First-principles data

DFT (r2SCAN) gives tin-doped o-HfO2 (Pbcn), dopant content 6.25% of cation sites (εxx = εyy = +2% referred to the polar phase's (111) plane, this phase's own lowest-energy orientation, one SQS realization, Hf30Sn2O64) (remark: not checked against measurements) an energy relative to the polar orthorhombic Pca2_1 film of 0.9 meV per formula unit. r2SCAN+rVV10 on r2SCAN geometries gives the recoil ejection of H from the surface of β-Si3N4(0001) with 6.0 F and 6.0 NH per nm² (kick 25° from the outward normal at a random open azimuth to the H atom, which has 1 H-N bond to the surface and lies 0.45 Å below the highest atom, 1.50 nm² cell at 0 K) (remark: not checked against measurements) an E_removal (neutral H to infinite separation, unrelaxed) of 5.05 eV.